First-principles data

GGA-PBE gives ordered Ga₀.₅Al₀.₅As₀.₅Sb₀.₅ in R3m (remark: doubtful: it includes the strain energy of another functional's geometry) a formation energy from the elements of -0.3 eV/atom.
LDA predicts that MgHgZn4S6 in R3m has a formation energy from the elements of -0.9 eV/atom.